First-principles data

Task: estimate the hybrid DFT (HSE06) result for Al2ScPd2 [No. 12] (in the Mg2ScPd2 lattice).
Answer: computed VBM–CBM gap 0.00 eV

Q: What does r2SCAN0 give for Cs2NiPdCoS4 [No. 12]?
A: The max. atomic spin moment ms is 1.168 μB and the alloy formation enthalpy from the Fmmm parent compounds Cs2Pd2CoS4 and Cs2Ni2CoS4 is -14.93 meV/atom.